According to r2SCAN meta-GGA, BiOF (Pnma) has an E$_{f}$ of -1.93 eV/atom. At the DFT (PBE) level, InMnO$_{3}$ (P6$_{3}$/mmc) shows an E$_{f}$ of -1.60 eV/atom. At the r2SCAN meta-GGA level, AuPtMn$_{4}$ (P4/mmm) shows an E$_{f}$ of -0.44 eV/atom. According to r2SCAN meta-GGA, CsFePdF6 (Imma) has a maximum spin polarization of the current over all directions of 0.0 %, a maximum altermagnetic spin splitting of 0.00 eV, an avg. altermagnetic splitting ΔE$_{avg}$ of 0.000 eV and an E(lowest non-altermagnetic order) − E(lowest altermagnetic order) of -6.1 meV per magnetic atom. At the r2SCAN meta-GGA level, TmNaO$_{2}$ (C2/c) (remark: 4f moments left out) shows a magnetic moment per atom of 0.00 μB per atom. According to r2SCAN meta-GGA, Ta$_{4}$EuC$_{4}$N (R3m) has a site magnetic moment (max.) of 6.48 Bohr magnetons, a volume magnetization μ$_{0M}$ of 0.66 T, a Fermi-level spin polarization magnitude of 42 % and an energy of the lowest non-ferromagnetic order relative to the ferromagnetic state of 13 meV per magnetic atom. At the HSE06 hybrid DFT level, clinopyroxene ZnSiO$_{3}$ shows a theoretical lowest direct bandgap of 5.70 eV. At the r2SCAN+U level, CrBa$_{2}$O$_{4}$ (Pnma) shows an E$_{f}$ of -2.77 eV/atom.